Computed values

We ran HSE06@PBE on the (100) surface plane of HfO<sub>2</sub> [P4<sub>2</sub>/nmc, No. 137] (d<sub>slab</sub> = 5.4 Å) and found that its electron affinity χ is 1.73 eV. Measurements on HfO2 (phase not stated) find an electron affinity of 2.5 eV.
When ordered Ta<sub>0.75</sub>Nb<sub>0.25</sub>S<sub>2</sub> [C2/m, No. 12] is calculated with r2SCAN+rVV10 (remark: doubtful: it includes the strain energy of another functional's geometry), the E<sub>form</sub> is -1.23 eV/atom.
We ran DFT (PBE) on v<sub>Al</sub> (q = 0) (6-fold site) in GaAlO<sub>3</sub> [Cm, No. 8] (30 atoms per supercell, pure elements as reference) and found that its defect formation energy is 12.02 eV.
We ran DFT (PBE) on a sheet of Zr<sub>3</sub>SeS<sub>5</sub> and found that its VBM depth below vacuum is 6.19 eV.